With DFT (PBEsol), we obtain for ordered Al₀.₅In₀.₅Ni (P6₃/mmc) an intrinsic resistivity at 300 K of 5.9 μΩ cm.
With DFT (PBEsol), we obtain for Hf₂ZrVN₂ (Pm) (same cell size and shape as Hf₂TiVN₂) an intrinsic resistivity at 300 K of 31.0 μΩ cm.
With DFT (r2SCAN), we obtain for Pt₂Ge (P6̄2m) (same cell size and shape as Ni₂Ge) an intrinsic resistivity at 300 K of 9.5 μΩ cm.
Calculations on Pt₃Cu (I4/mmm) with DFT (PBEsol) yield an intrinsic resistivity at 300 K of 20.3 μΩ cm.
With DFT (PBEsol), we obtain for SrCuIrGe₂ (I4̄m2) an intrinsic resistivity at 300 K of 24.5 μΩ cm.
Calculations on TiNb₂Ta₂N₅ (P3m1) with DFT (PBEsol) yield an intrinsic resistivity at 300 K of 34.1 μΩ cm.
Calculations on MoRh2Zn (P4/mmm) with DFT (PBEsol) yield an intrinsic resistivity at 300 K of 10.8 μΩ cm.
Calculations on L12 HfPt₃ with DFT (PBEsol) yield an intrinsic resistivity at 300 K of 7.1 μΩ cm.
With DFT (PBEsol), we obtain for La₂Pt (I4/mcm) an intrinsic resistivity at 300 K of 91.4 μΩ cm.
Calculations on ZrRhPt (P6₃/mmc) (same cell size and shape as TiRhPt) with DFT (PBEsol) yield an intrinsic resistivity at 300 K of 26.5 μΩ cm.
With DFT (r2SCAN), we obtain for LaYH₄ (P4/nmm) (2/2 superlattice) an intrinsic resistivity at 300 K of 22.5 μΩ cm.
With DFT (r2SCAN), we obtain for Ir₅Rh (P4/mmm) an intrinsic resistivity at 300 K of 5.6 μΩ cm.
Calculations on SrCa3Rh (Pm-3m) with DFT (PBEsol) yield an intrinsic resistivity at 300 K of 16.1 μΩ cm.
With DFT (r2SCAN), we obtain for TaMoAsP (Imm2) an intrinsic resistivity at 300 K of 20.5 μΩ cm.
Calculations on lanthanum digermanide (I4₁/amd) (same cell size and shape as LaSi₂) with DFT (PBEsol) yield an intrinsic resistivity at 300 K of 33.7 μΩ cm. Experimentally, unstrained LaGe2 (phase not stated) has a resistivity of 87 μΩ cm (298 K).
With DFT (PBEsol), we obtain for CaAg5Ga (I-4m2) an intrinsic resistivity at 300 K of 18.1 μΩ cm.